Calculated properties

Formula  Symmetry  System  Functional  Remark  Result
La2Ni2In  P4/mbm  +1.2% biaxial strain in the (100) plane  LDA  -  mean density of states in a window of roughly ±0.2 eV centred on E_F 0.668 states/eV per atom; elastic strain energy 1.754 meV per atom; ⟨σ_∥⟩ (tension positive) 1.041 GPa
SrAuBi  P-6m2  -  r²SCAN  -  mean density of states in a window of roughly ±0.2 eV centred on E_F 0.223 states/eV per atom; average Fermi velocity 3.918 10⁵ m/s; G_H 19.74 GPa; aggregate Young's modulus Y (VRH) 51.97 GPa; elastic stiffness coefficient c11 105.6 GPa; elastic stiffness coefficient c12 63.90 GPa
BaGe2Ru2  Fddd  +3% biaxial strain parallel to (010), zero out-of-plane strain  GGA-PBEsol  -  mean density of states in a window of roughly ±0.2 eV centred on E_F 0.303 states/eV per atom; elastic strain energy 25.48 meV per atom; ⟨σ_∥⟩ (tension positive) 6.143 GPa
Ge2Pd2Y  P4/nmm  -  HSE  -  mean density of states in a window of roughly ±0.2 eV centred on E_F 0.399 states/eV per atom
CoFeMn2Ni2  P3m1  -  GGA-PBEsol  -  mean density of states in a window of roughly ±0.2 eV centred on E_F 1.454 states/eV per atom; spin polarisation near the Fermi level -23.47 %; largest on-site spin moment 3.096 μB
CuLaPd  P-62m  -  optPBE-vdW  -  mean density of states in a window of roughly ±0.2 eV centred on E_F 0.554 states/eV per atom
Y3O2  R-3m  on the lattice of Y3N2  r²SCAN+rVV10  doubtful: the average over energy may be far from the value at the Fermi level itself, and can even change the other way  mean density of states in a window of roughly ±0.2 eV centred on E_F 0.711 states/eV per atom
NiAu8  I4/mmm  +1% uniaxial strain along [100]  BEEF-vdW  -  mean density of states in a window of roughly ±0.2 eV centred on E_F 0.382 states/eV per atom
CeORuSb  P4/nmm  in the CeRuAsO lattice  GGA-PBEsol  -  mean density of states in a window of roughly ±0.2 eV centred on E_F 1.234 states/eV per atom; spin polarisation near the Fermi level 36.08 %; G_H 63.75 GPa; aggregate Young's modulus Y (VRH) 169.6 GPa; elastic stiffness coefficient c11 257.5 GPa; elastic stiffness coefficient c12 157.2 GPa
Au4Hg3  Immm  -  GGA-PBEsol  -  mean density of states in a window of roughly ±0.2 eV centred on E_F 0.293 states/eV per atom
Pt2CoAl2  I4/mmm  on the lattice of Ru2CoAl2  optB86b-vdW  -  mean density of states in a window of roughly ±0.2 eV centred on E_F 0.925 states/eV per atom; spin polarisation near the Fermi level -69.64 %; largest on-site spin moment 1.529 μB
WRuCoSi3  Pmm2  -  vdW-DF-cx  -  mean density of states in a window of roughly ±0.2 eV centred on E_F 0.438 states/eV per atom
Co2TaY2  Immm  (001) in-plane biaxial strain of -1.5%  SOGGA  -  mean density of states in a window of roughly ±0.2 eV centred on E_F 0.920 states/eV per atom; elastic strain energy 6.414 meV per atom; ⟨σ_∥⟩ (tension positive) -3.658 GPa
Sc2IrCoGa4  Amm2  -  LDA  -  mean density of states in a window of roughly ±0.2 eV centred on E_F 0.692 states/eV per atom
PtCo4Ni3  Pmm2  +2% biaxial strain in the (010) plane, other dimensions held  GGA-PBEsol  -  mean density of states in a window of roughly ±0.2 eV centred on E_F 1.201 states/eV per atom; spin polarisation near the Fermi level -71.77 %; largest on-site spin moment 1.795 μB; elastic strain energy 13.97 meV per atom; ⟨σ_∥⟩ (tension positive) 9.398 GPa
ordered W0.5Mo0.5IrRu2  Amm2  in the WMoIr2Co4 lattice  GGA-PBEsol  -  mean density of states in a window of roughly ±0.2 eV centred on E_F 0.562 states/eV per atom